Relaxed structures from a DFT study of Cr on Hf's site in HfZrO4 (Pc)

They can include metastable forms and reference structures, such as a clean host or a free molecule. Learned potentials proposed many of the starting structures, and made any amorphous part.

A periodic cell (CrHf23O96Zr24, charge -2, net moment 4 μB), relaxed in HSE06:
144
Lattice="-5.2731 -10.1022 5.0861 -5.25 5.0511 -10.1482 5.2808 -5.0511 -10.1641" pbc="T T T"
Zr -0.135 -1.113 -17.838
O -1.405 -4.873 -16.491
O -1.372 0.202 -16.514
O -0.701 -2.185 -15.969
Hf -2.453 -6.249 -15.232
Hf 0.184 -3.861 -15.236
Hf -2.418 -1.169 -15.239
Cr -5.01 -8.799 -15.095
O -3.826 -5.244 -13.953
O -1.19 -4.868 -13.96
O -3.807 -0.182 -13.958
O -1.177 0.181 -13.978
O -1.919 -7.237 -13.424
O -4.554 -2.883 -13.405
O 0.695 -2.874 -13.431
O -1.925 -2.181 -13.427
O -4.523 -7.911 -13.051
Zr -2.787 -8.924 -12.668
Zr -0.153 -6.24 -12.691
Zr -2.779 -3.874 -12.684
Zr 2.487 -3.887 -12.69
Zr -0.141 -1.182 -12.701
Zr -2.783 1.193 -12.673
Zr -5.421 -6.229 -12.637
O 3.738 -5.018 -11.545
O -4.021 -10.316 -11.406
O -1.388 -9.922 -11.404
O -4.029 -5.239 -11.386
O 1.171 -5.224 -11.418
O -1.422 -4.873 -11.41
O -4.038 -0.199 -11.41
O -1.397 0.175 -11.43
O -0.701 -7.244 -10.866
O -3.345 -2.86 -10.871
O 1.91 -2.871 -10.876
O -5.969 -2.198 -10.859
O -0.719 -2.193 -10.889
O -5.961 -7.203 -10.776
O -3.306 2.128 -10.819
O -3.269 -7.972 -10.724
Hf -5.058 -8.918 -10.157
Hf 2.819 -6.213 -10.165
Hf 0.171 -3.873 -10.157
Hf -2.449 -1.172 -10.156
Hf -2.441 -11.283 -10.146
Hf 0.19 -8.941 -10.142
Hf -2.437 -6.237 -10.123
Hf -5.083 -3.879 -10.128
Hf -5.071 1.175 -10.132
O -3.828 -10.292 -8.88
O -1.186 -9.939 -8.87
O -3.821 -5.233 -8.865
O 1.418 -5.241 -8.895
O -6.457 -4.877 -8.863
O -1.194 -4.873 -8.877
O 4.028 -4.837 -8.937
O -3.822 -0.19 -8.873
O -6.446 0.174 -8.869
O -1.194 0.179 -8.905
O 3.35 -7.224 -8.351
O 0.713 -2.873 -8.354
O -1.919 -2.188 -8.36
O -1.935 -12.295 -8.349
O -4.57 -7.939 -8.301
O 0.71 -7.917 -8.341
O -7.204 -7.221 -8.304
O -1.916 -7.217 -8.298
O -4.55 -2.875 -8.334
O -7.182 -2.191 -8.328
O -4.562 2.191 -8.332
Zr 2.501 -3.877 -7.654
Zr -0.165 -11.34 -7.553
Zr -2.782 -8.926 -7.614
Zr 2.489 -8.908 -7.611
Zr -5.418 -6.236 -7.593
Zr -0.139 -6.23 -7.601
Zr -8.092 -3.887 -7.555
Zr -2.778 -3.867 -7.599
Zr -5.423 -1.192 -7.594
Zr -0.148 -1.182 -7.631
Zr -2.794 1.198 -7.609
O -9.162 -5.401 -6.418
O -1.411 0.175 -6.365
O -4.04 -10.29 -6.342
O 1.219 -10.27 -6.338
O -1.416 -9.895 -6.329
O -4.023 -5.242 -6.325
O 1.242 -5.225 -6.343
O -1.398 -4.862 -6.33
O -6.626 -4.836 -6.315
O -4.052 -0.178 -6.332
O -0.75 -12.28 -5.809
O -3.341 -7.913 -5.786
O 1.915 -7.901 -5.797
O -5.982 -7.238 -5.788
O -0.701 -7.231 -5.779
O -3.352 -2.854 -5.809
O 1.931 -2.859 -5.794
O -8.628 -2.847 -5.804
O -5.973 -2.183 -5.774
O -0.71 -2.197 -5.824
O -3.34 2.175 -5.777
Hf -2.426 -11.303 -5.073
Hf -5.083 -8.926 -5.08
Hf 0.174 -8.932 -5.071
Hf -7.74 -6.202 -5.077
Hf -2.443 -6.228 -5.067
Hf -5.082 -3.88 -5.063
Hf 0.196 -3.859 -5.063
Hf -2.444 -1.174 -5.073
O -3.845 -10.281 -3.816
O -1.213 -9.906 -3.809
O -9.104 -5.206 -3.801
O -3.82 -5.224 -3.801
O -6.46 -4.88 -3.798
O -1.183 -4.886 -3.806
O -3.834 -0.193 -3.804
O -1.194 0.18 -3.848
O -4.567 -7.921 -3.273
O -1.933 -7.232 -3.26
O -4.568 -2.875 -3.255
O 0.703 -2.871 -3.257
O -1.922 -2.219 -3.315
O -1.944 -12.252 -3.228
O -7.205 -7.225 -3.235
Zr -2.795 -8.928 -2.545
Zr -5.429 -6.237 -2.525
Zr -0.159 -6.241 -2.529
Zr -2.782 -3.859 -2.521
Zr -0.153 -1.147 -2.495
O -4.051 -10.286 -1.28
O -4.056 -5.242 -1.25
O -1.423 -4.885 -1.254
O -1.427 -9.905 -1.243
O -3.357 -7.904 -0.743
O -5.995 -7.249 -0.726
O -3.361 -2.86 -0.727
O -0.717 -2.222 -0.715
Hf -2.467 -11.276 0.025
Hf -5.09 -8.931 -0.009
Hf -2.465 -6.24 0.024
O -3.852 -10.253 1.233
O -3.816 -5.21 1.276
O -4.565 -7.909 1.777

A periodic cell (CrHf23O96Zr24, charge -1, net moment 3 μB), relaxed in HSE06:
144
Lattice="-5.2731 -10.1022 5.0861 -5.25 5.0511 -10.1482 5.2808 -5.0511 -10.1641" pbc="T T T"
Zr -0.14 -1.184 -17.771
O -1.406 -4.872 -16.489
O -1.394 0.188 -16.49
O -0.698 -2.192 -15.957
Hf 0.168 -3.896 -15.242
Hf -2.431 -1.176 -15.225
Cr -2.248 -6.322 -15.029
O -3.769 -5.276 -14.039
O -1.175 -4.941 -13.976
O -3.809 -0.179 -13.955
O -1.178 0.174 -13.955
O -4.555 -7.945 -13.371
O -1.906 -7.258 -13.374
O -4.536 -2.893 -13.412
O 0.696 -2.891 -13.426
O -1.91 -2.208 -13.436
Zr -2.773 -8.934 -12.665
Zr -5.387 -6.23 -12.703
Zr -0.121 -6.249 -12.675
Zr -2.777 -3.919 -12.738
Zr 2.492 -3.87 -12.693
Zr -0.148 -1.2 -12.686
Zr -2.774 1.188 -12.681
O -4.039 -10.289 -11.4
O -1.399 -9.931 -11.409
O -4.025 -5.238 -11.435
O 1.232 -5.232 -11.412
O -1.395 -4.866 -11.425
O 3.861 -4.868 -11.424
O -4.04 -0.18 -11.41
O -1.422 0.177 -11.41
O -3.335 -7.918 -10.85
O -5.97 -7.236 -10.871
O -0.706 -7.247 -10.876
O -3.339 -2.865 -10.881
O 1.913 -2.849 -10.898
O -5.969 -2.196 -10.885
O -0.71 -2.189 -10.871
O -3.348 2.207 -10.883
Hf -2.435 -6.228 -10.151
Hf 0.188 -3.872 -10.153
Hf -2.452 -11.288 -10.143
Hf -5.082 -8.918 -10.143
Hf 0.205 -8.925 -10.15
Hf 2.832 -6.227 -10.142
Hf -5.068 -3.868 -10.145
Hf -2.456 -1.189 -10.147
Hf -5.077 1.174 -10.138
O -3.825 -10.285 -8.874
O -1.19 -9.913 -8.884
O -3.812 -5.222 -8.894
O 1.458 -5.205 -8.888
O -6.436 -4.874 -8.875
O -1.179 -4.875 -8.889
O 4.09 -4.864 -8.895
O -3.819 -0.172 -8.879
O -6.45 0.175 -8.881
O -1.185 0.176 -8.881
O -1.943 -12.289 -8.353
O 0.722 -7.883 -8.396
O 0.717 -2.853 -8.355
O -7.179 -2.181 -8.36
O -4.564 -7.916 -8.341
O -7.185 -7.234 -8.337
O -1.928 -7.225 -8.342
O 3.347 -7.231 -8.347
O -4.56 -2.862 -8.328
O -1.919 -2.181 -8.341
O -4.549 2.185 -8.344
Zr -0.156 -11.263 -7.602
Zr -2.793 -8.912 -7.607
Zr 2.479 -8.949 -7.574
Zr -5.417 -6.228 -7.605
Zr -0.139 -6.24 -7.612
Zr -2.787 -3.86 -7.607
Zr 2.493 -3.856 -7.61
Zr -5.457 -1.174 -7.562
Zr -0.146 -1.178 -7.606
Zr -2.785 1.182 -7.602
Zr -8.051 -3.795 -7.527
O 1.075 -10.124 -6.468
O -4.077 -10.278 -6.327
O -1.484 -9.929 -6.33
O -9.307 -5.195 -6.3
O -4.043 -5.229 -6.341
O 1.22 -5.216 -6.341
O -6.671 -4.867 -6.319
O -1.413 -4.86 -6.338
O -4.041 -0.185 -6.33
O -1.407 0.184 -6.333
O -0.728 -12.282 -5.796
O -3.364 -7.898 -5.799
O 1.909 -7.871 -5.805
O -5.991 -7.246 -5.798
O -0.723 -7.249 -5.819
O -3.351 -2.854 -5.795
O 1.921 -2.843 -5.8
O -0.715 -2.193 -5.807
O -3.358 2.189 -5.799
O -8.587 -2.778 -5.744
O -5.991 -2.186 -5.745
Hf 0.22 -13.917 -5.055
Hf -2.471 -11.279 -5.068
Hf -5.096 -8.922 -5.065
Hf 0.183 -8.939 -5.086
Hf -7.716 -6.224 -5.055
Hf -2.447 -6.227 -5.08
Hf -5.086 -3.874 -5.062
Hf 0.185 -3.866 -5.072
Hf -2.447 -1.175 -5.068
O -3.827 -10.271 -3.795
O -1.19 -9.925 -3.809
O -9.082 -5.233 -3.781
O -3.818 -5.23 -3.812
O -6.45 -4.884 -3.793
O -1.183 -4.881 -3.811
O -3.82 -0.183 -3.802
O -1.186 0.176 -3.806
O -1.924 -12.28 -3.269
O -4.558 -7.918 -3.264
O -7.189 -7.241 -3.261
O -1.92 -7.236 -3.276
O -4.551 -2.878 -3.263
O 0.706 -2.859 -3.271
O -1.914 -2.182 -3.274
Zr -2.781 -8.914 -2.526
Zr -5.416 -6.24 -2.518
Zr -0.144 -6.249 -2.536
Zr -2.778 -3.865 -2.536
Zr -0.144 -1.167 -2.516
O -1.408 -9.912 -1.26
O -4.042 -5.229 -1.272
O -1.409 -4.867 -1.265
O -4.045 -10.279 -1.243
O -3.356 -7.898 -0.729
O -5.989 -7.248 -0.711
O -3.35 -2.846 -0.745
O -0.717 -2.191 -0.721
Hf -2.451 -11.259 0.022
Hf -5.078 -8.919 0.03
Hf -2.452 -6.218 -0.002
O -3.824 -5.224 1.239
O -3.82 -10.255 1.302
O -4.571 -7.904 1.824

A periodic cell (CrHf23O96Zr24, charge +1, net moment 1 μB), relaxed in HSE06:
144
Lattice="-5.2731 -10.1022 5.0861 -5.25 5.0511 -10.1482 5.2808 -5.0511 -10.1641" pbc="T T T"
Zr -0.078 -1.191 -17.738
O -1.401 -4.886 -16.496
O -1.385 0.179 -16.494
O -0.724 -2.222 -16.001
Hf -2.445 -6.228 -15.22
Hf 0.203 -3.886 -15.241
Hf -2.429 -1.179 -15.233
O -3.82 -5.225 -13.959
O -1.187 -4.86 -13.972
O -3.819 -0.165 -13.986
O -1.18 0.176 -13.961
O 0.74 -2.824 -13.504
O -4.542 -7.921 -13.415
O -1.916 -7.248 -13.445
O -4.554 -2.85 -13.439
O -1.918 -2.182 -13.438
Zr -2.76 -8.913 -12.668
Zr -5.418 -6.23 -12.67
Zr -0.159 -6.219 -12.707
Zr -2.784 -3.865 -12.679
Zr -0.141 -1.191 -12.69
Zr -2.777 1.186 -12.688
Zr 2.441 -3.894 -12.64
O 1.01 -5.02 -11.59
O -4.041 -10.28 -11.388
O -1.431 -9.938 -11.376
O -4.086 -5.216 -11.404
O -1.505 -4.909 -11.413
O -4.034 -0.182 -11.423
O -1.417 0.189 -11.404
O 3.712 -5.031 -11.303
O -3.343 -7.9 -10.887
O -0.665 -7.261 -10.891
O -5.981 -7.234 -10.868
O -3.372 -2.842 -10.884
O 1.902 -2.809 -10.893
O -5.987 -2.155 -10.88
O -0.734 -2.212 -10.912
O -3.37 2.215 -10.884
O 2.063 -7.366 -10.693
Hf 0.183 -3.879 -10.158
Hf -2.435 -1.192 -10.154
Hf -2.478 -11.313 -10.115
Hf -5.087 -8.914 -10.138
Hf 0.067 -8.942 -10.067
Hf -2.468 -6.23 -10.139
Hf -5.095 -3.86 -10.138
Hf -5.038 1.14 -10.112
Cr 3.096 -6.352 -10.031
O 1.57 -5.258 -9.026
O -3.824 -10.257 -8.868
O -1.208 -9.945 -8.858
O -3.81 -5.214 -8.881
O -6.455 -4.871 -8.861
O -1.16 -4.9 -8.89
O 4.128 -4.926 -8.874
O -3.82 -0.182 -8.896
O -6.456 0.184 -8.867
O -1.182 0.161 -8.866
O -1.892 -7.268 -8.37
O 3.366 -7.214 -8.408
O -7.188 -2.184 -8.359
O -1.904 -2.196 -8.351
O -1.926 -12.3 -8.336
O -4.547 -7.896 -8.349
O 0.726 -7.942 -8.348
O -7.191 -7.236 -8.337
O -4.548 -2.865 -8.332
O 0.729 -2.896 -8.334
O -4.524 2.168 -8.332
Zr 2.506 -3.918 -7.678
Zr -0.166 -11.329 -7.591
Zr -2.8 -8.915 -7.585
Zr 2.473 -8.935 -7.596
Zr -5.423 -6.231 -7.595
Zr -0.116 -6.24 -7.642
Zr -8.051 -3.864 -7.585
Zr -2.772 -3.867 -7.599
Zr -5.417 -1.196 -7.594
Zr -0.128 -1.204 -7.595
Zr -2.763 1.17 -7.603
O 1.24 -5.238 -6.392
O -1.391 -4.873 -6.351
O -4.031 -0.194 -6.353
O -4.064 -10.271 -6.321
O 1.218 -10.283 -6.346
O -1.416 -9.936 -6.324
O -9.352 -5.207 -6.311
O -4.046 -5.227 -6.333
O -6.691 -4.871 -6.304
O -1.402 0.19 -6.3
O -0.739 -12.351 -5.828
O -3.361 -7.908 -5.798
O 1.909 -7.905 -5.827
O -5.992 -7.252 -5.799
O -0.717 -7.254 -5.832
O -3.333 -2.87 -5.77
O 1.915 -2.857 -5.816
O -8.624 -2.847 -5.792
O -5.979 -2.202 -5.795
O -0.711 -2.19 -5.796
O -3.355 2.196 -5.834
Hf -2.464 -11.276 -5.059
Hf -5.102 -8.926 -5.052
Hf 0.171 -8.929 -5.078
Hf -2.439 -6.245 -5.104
Hf -5.089 -3.872 -5.054
Hf 0.209 -3.867 -5.105
Hf -2.448 -1.178 -5.056
Hf 0.182 -13.972 -5.032
Hf -7.706 -6.237 -5.04
O -3.828 -10.281 -3.788
O -1.198 -9.919 -3.796
O -3.819 -5.262 -3.815
O -9.057 -5.226 -3.775
O -6.43 -4.88 -3.766
O -1.203 -4.868 -3.826
O -3.823 -0.178 -3.844
O -1.188 0.184 -3.739
O -1.91 -12.31 -3.292
O -4.566 -7.908 -3.261
O -7.162 -7.237 -3.252
O -1.924 -7.219 -3.279
O 0.684 -2.865 -3.256
O -4.513 -2.868 -3.243
O -1.912 -2.191 -3.238
Zr -2.748 -3.92 -2.658
Zr -2.798 -8.899 -2.526
Zr -5.413 -6.233 -2.483
Zr -0.147 -6.241 -2.542
Zr -0.162 -1.179 -2.509
O -4.052 -10.258 -1.24
O -1.444 -9.899 -1.244
O -4.039 -4.989 -1.243
O -1.43 -4.768 -1.248
O -3.4 -7.821 -0.759
O -5.983 -7.223 -0.691
O -0.692 -2.117 -0.543
Hf -2.468 -11.285 0.011
Hf -5.099 -8.923 0.031
Hf -2.455 -6.197 0.017
O -3.842 -10.282 1.29
O -3.847 -5.225 1.273
O -4.555 -7.92 1.811

A periodic cell (CrHf23O96Zr24, net moment 2 μB), relaxed in HSE06:
144
Lattice="-5.2731 -10.1022 5.0861 -5.25 5.0511 -10.1482 5.2808 -5.0511 -10.1641" pbc="T T T"
Zr -0.095 -1.185 -17.755
O -1.399 -4.883 -16.492
O -1.389 0.181 -16.502
O -0.724 -2.217 -16.007
Hf -2.446 -6.23 -15.221
Hf 0.206 -3.874 -15.236
Hf -2.428 -1.174 -15.231
O -3.818 -5.228 -13.954
O -1.184 -4.857 -13.968
O -3.811 -0.168 -13.98
O -1.172 0.174 -13.965
O 0.738 -2.826 -13.488
O -4.554 -7.929 -13.418
O -1.926 -7.241 -13.437
O -4.552 -2.856 -13.431
O -1.912 -2.179 -13.436
Zr -2.76 -8.914 -12.672
Zr -5.418 -6.239 -12.671
Zr -0.156 -6.212 -12.694
Zr -2.786 -3.858 -12.683
Zr -0.133 -1.186 -12.687
Zr -2.776 1.189 -12.686
Zr 2.459 -3.892 -12.64
O 1.039 -5.044 -11.568
O -4.039 -10.278 -11.398
O -1.412 -9.92 -11.396
O -4.078 -5.221 -11.402
O -1.494 -4.888 -11.408
O -4.035 -0.178 -11.419
O -1.41 0.191 -11.409
O 3.708 -5.034 -11.318
O -3.35 -7.897 -10.889
O -5.979 -7.238 -10.867
O -0.706 -7.238 -10.882
O -3.364 -2.842 -10.881
O 1.902 -2.814 -10.888
O -5.986 -2.189 -10.877
O -0.726 -2.202 -10.906
O -3.354 2.212 -10.885
Hf 0.176 -3.884 -10.161
Hf -2.438 -1.182 -10.153
Hf -2.447 -11.288 -10.126
Hf -5.081 -8.915 -10.141
Hf 0.17 -8.875 -10.103
Hf -2.47 -6.225 -10.141
Hf -5.092 -3.868 -10.136
Hf -5.063 1.159 -10.128
Cr 3.007 -6.368 -10.047
O 1.512 -5.289 -9.01
O -3.808 -10.251 -8.874
O -1.171 -9.913 -8.883
O -3.817 -5.218 -8.869
O -6.453 -4.874 -8.865
O -1.181 -4.88 -8.883
O 4.102 -4.935 -8.89
O -3.808 -0.178 -8.887
O -6.441 0.172 -8.864
O -1.174 0.168 -8.872
O -1.906 -7.242 -8.356
O 3.364 -7.23 -8.428
O -1.906 -2.19 -8.352
O -1.922 -12.281 -8.34
O -4.547 -7.898 -8.346
O 0.716 -7.94 -8.308
O -7.184 -7.236 -8.336
O -4.546 -2.864 -8.338
O 0.727 -2.899 -8.341
O -7.18 -2.191 -8.342
O -4.531 2.181 -8.347
Zr 2.49 -3.929 -7.685
Zr -0.158 -11.298 -7.611
Zr -2.782 -8.905 -7.593
Zr 2.489 -8.924 -7.599
Zr -5.418 -6.228 -7.592
Zr -0.128 -6.23 -7.636
Zr -8.056 -3.867 -7.584
Zr -2.775 -3.861 -7.597
Zr -5.408 -1.193 -7.59
Zr -0.13 -1.203 -7.603
Zr -2.766 1.184 -7.606
O 1.236 -5.236 -6.382
O -4.053 -10.266 -6.326
O 1.219 -10.282 -6.339
O -1.41 -9.93 -6.331
O -9.357 -5.209 -6.312
O -4.045 -5.222 -6.315
O -6.691 -4.871 -6.31
O -1.398 -4.864 -6.336
O -4.036 -0.175 -6.349
O -1.402 0.192 -6.311
O -0.741 -12.349 -5.84
O -3.35 -7.896 -5.795
O 1.918 -7.906 -5.811
O -5.985 -7.247 -5.797
O -0.716 -7.241 -5.812
O -8.627 -2.852 -5.786
O 1.916 -2.861 -5.821
O -3.346 -2.844 -5.794
O -5.978 -2.198 -5.784
O -0.711 -2.191 -5.81
O -3.351 2.211 -5.829
Hf -2.456 -11.279 -5.066
Hf -5.089 -8.918 -5.056
Hf 0.175 -8.92 -5.076
Hf -2.443 -6.221 -5.069
Hf 0.199 -3.866 -5.09
Hf -2.447 -1.168 -5.066
Hf 0.163 -13.981 -5.042
Hf -7.708 -6.234 -5.044
Hf -5.075 -3.864 -5.038
O -3.823 -10.282 -3.793
O -1.193 -9.928 -3.801
O -9.067 -5.226 -3.782
O -3.801 -5.216 -3.779
O -6.434 -4.877 -3.779
O -1.191 -4.859 -3.799
O -3.819 -0.17 -3.84
O -1.188 0.194 -3.743
O -1.914 -12.318 -3.295
O -4.557 -7.902 -3.265
O -7.167 -7.233 -3.258
O -1.922 -7.23 -3.274
O 0.698 -2.861 -3.268
O -1.915 -2.188 -3.292
O -4.536 -2.857 -3.231
Zr -2.794 -8.907 -2.524
Zr -5.403 -6.218 -2.488
Zr -0.157 -6.234 -2.533
Zr -2.753 -3.845 -2.531
Zr -0.188 -1.199 -2.488
O -1.443 -9.918 -1.25
O -4.056 -10.269 -1.245
O -4.045 -5.094 -1.226
O -1.424 -4.856 -1.244
O -3.383 -7.861 -0.744
O -5.98 -7.231 -0.703
O -0.732 -2.211 -0.676
O -3.261 -2.603 -0.632
Hf -2.474 -11.291 0.012
Hf -5.095 -8.927 0.032
Hf -2.457 -6.221 0.025
O -3.835 -10.275 1.285
O -3.818 -5.215 1.287
O -4.552 -7.904 1.804

A periodic cell (CrHf23O96Zr24, charge -1, net moment 3 μB), relaxed in HSE06:
144
Lattice="-5.2731 -10.1022 5.0861 -5.25 5.0511 -10.1482 5.2808 -5.0511 -10.1641" pbc="T T T"
Zr -0.115 -1.2 -17.756
O -1.394 -4.882 -16.49
O -1.39 0.183 -16.506
O -0.701 -2.198 -15.957
Hf -2.447 -6.239 -15.224
Hf 0.21 -3.876 -15.231
Hf -2.429 -1.179 -15.232
O -3.82 -5.236 -13.955
O -1.184 -4.864 -13.965
O -3.806 -0.173 -13.975
O -1.174 0.174 -13.97
O 0.728 -2.834 -13.477
O -4.572 -7.944 -13.421
O -1.938 -7.24 -13.433
O -4.558 -2.867 -13.422
O -1.922 -2.176 -13.422
Zr -2.776 -8.923 -12.687
Zr -5.415 -6.253 -12.681
Zr -0.15 -6.214 -12.683
Zr -2.787 -3.863 -12.688
Zr 2.485 -3.9 -12.655
Zr -0.134 -1.191 -12.693
Zr -2.782 1.189 -12.688
O 1.081 -5.075 -11.549
O -4.036 -10.285 -11.406
O -1.407 -9.921 -11.419
O -4.071 -5.229 -11.408
O -1.479 -4.88 -11.411
O 3.85 -4.874 -11.422
O -4.038 -0.18 -11.422
O -1.408 0.189 -11.419
O -3.355 -7.903 -10.892
O -5.978 -7.243 -10.866
O -0.722 -7.233 -10.877
O -3.359 -2.849 -10.88
O 1.915 -2.822 -10.886
O -5.986 -2.197 -10.879
O -0.718 -2.2 -10.9
O -3.345 2.195 -10.875
Hf 0.188 -3.89 -10.167
Hf -2.441 -1.178 -10.161
Hf -2.436 -11.28 -10.137
Hf -5.08 -8.925 -10.148
Hf 0.225 -8.868 -10.136
Hf -2.465 -6.23 -10.149
Hf -5.091 -3.873 -10.146
Hf -5.08 1.175 -10.143
Cr 3.008 -6.324 -9.961
O 1.486 -5.278 -8.972
O -3.81 -10.258 -8.883
O -1.177 -9.917 -8.889
O -3.822 -5.222 -8.876
O -6.453 -4.878 -8.876
O -1.185 -4.876 -8.889
O 4.081 -4.943 -8.909
O -3.813 -0.181 -8.893
O -6.445 0.165 -8.874
O -1.178 0.168 -8.892
O -1.918 -7.231 -8.35
O -1.915 -2.187 -8.357
O -1.921 -12.284 -8.341
O -4.55 -7.906 -8.35
O 0.701 -7.947 -8.304
O 3.349 -7.26 -8.307
O -7.186 -7.234 -8.336
O -4.552 -2.869 -8.345
O 0.719 -2.895 -8.345
O -7.184 -2.192 -8.342
O -4.546 2.171 -8.344
Zr 2.479 -3.921 -7.671
Zr -0.158 -11.289 -7.617
Zr -2.775 -8.909 -7.605
Zr 2.483 -8.936 -7.598
Zr -5.414 -6.231 -7.601
Zr -0.131 -6.232 -7.635
Zr -8.053 -3.871 -7.597
Zr -2.776 -3.865 -7.607
Zr -5.41 -1.191 -7.599
Zr -0.139 -1.2 -7.617
Zr -2.773 1.184 -7.617
O 1.23 -5.24 -6.367
O -4.036 -0.18 -6.353
O -4.048 -10.269 -6.336
O 1.216 -10.291 -6.332
O -1.411 -9.916 -6.336
O -9.308 -5.238 -6.324
O -4.039 -5.23 -6.324
O -6.675 -4.869 -6.327
O -1.402 -4.863 -6.341
O -1.404 0.182 -6.346
O -0.715 -12.296 -5.804
O -3.347 -7.897 -5.795
O 1.92 -7.92 -5.783
O -5.983 -7.246 -5.802
O -0.714 -7.238 -5.804
O -8.626 -2.864 -5.794
O 1.917 -2.867 -5.814
O -3.351 -2.849 -5.81
O -5.983 -2.199 -5.791
O -0.714 -2.198 -5.818
O -3.345 2.203 -5.825
Hf 0.15 -14 -5.089
Hf -2.449 -11.281 -5.071
Hf -5.083 -8.919 -5.067
Hf 0.173 -8.921 -5.075
Hf -7.714 -6.228 -5.063
Hf -2.446 -6.21 -5.059
Hf -5.073 -3.87 -5.051
Hf 0.187 -3.87 -5.078
Hf -2.447 -1.169 -5.083
O -3.826 -10.283 -3.802
O -1.196 -9.93 -3.802
O -9.088 -5.237 -3.796
O -3.815 -5.206 -3.779
O -6.454 -4.877 -3.8
O -1.18 -4.877 -3.807
O -3.819 -0.175 -3.842
O -1.195 0.173 -3.813
O -1.928 -12.312 -3.282
O -4.561 -7.912 -3.266
O -7.182 -7.235 -3.268
O -1.93 -7.236 -3.27
O -4.566 -2.855 -3.256
O 0.695 -2.864 -3.261
O -1.924 -2.183 -3.293
Zr -2.792 -8.916 -2.528
Zr -5.412 -6.22 -2.511
Zr -0.162 -6.23 -2.538
Zr -2.795 -3.797 -2.46
Zr -0.201 -1.176 -2.494
O -4.057 -10.285 -1.256
O -1.439 -9.927 -1.257
O -1.416 -4.869 -1.252
O -4.051 -5.198 -1.233
O -3.365 -7.897 -0.729
O -5.984 -7.244 -0.716
O -3.331 -2.781 -0.677
O -0.736 -2.188 -0.677
Hf -2.474 -11.293 0.007
Hf -5.094 -8.93 0.016
Hf -2.461 -6.226 0.012
O -3.837 -10.276 1.275
O -3.826 -5.235 1.286
O -4.566 -7.919 1.809
